spinel CdAl2O4 [Fd-3m] was studied in DFT-PBE, where its shear modulus (Hill average) equals 68.22 GPa, its Young's modulus (Hill average) equals 181.0 GPa, its elastic constant C11 equals 225.5 GPa, its elastic constant C12 equals 148.2 GPa and its elastic constant C44 equals 99.77 GPa.

Within PBE+D3(BJ), S1 Se1 Si1 [No. 156] is found to have a shear modulus (Hill average) of 31.72 GPa, a Young's modulus (Hill average) of 76.98 GPa, an elastic constant C12 of 41.20 GPa, an elastic constant C13 of 9.08 GPa and an elastic constant C33 of 37.84 GPa.

Within SevenNet-0 (machine-learned potential), ordered Hf0.5Zr0.5NbO4 [No. 21] is found to have a shear modulus (Hill average) of 27.33 GPa, a Young's modulus (Hill average) of 77.40 GPa, a Poisson's ratio (Hill average) of 0.416, a longitudinal speed of sound in a polycrystal of 5.730 km/s, a transverse speed of sound in a polycrystal of 2.174 km/s and an elastic Debye temperature of 304.9 K.

Within PET-OMat-S (machine-learned potential), ordered Ta0.25Nb0.75P [No. 12] is found to have a shear modulus (Hill average) of 56.99 GPa, a Young's modulus (Hill average) of 153.4 GPa, a Poisson's ratio (Hill average) of 0.346, a longitudinal speed of sound in a polycrystal of 5.743 km/s, a transverse speed of sound in a polycrystal of 2.789 km/s and an elastic Debye temperature of 366.3 K.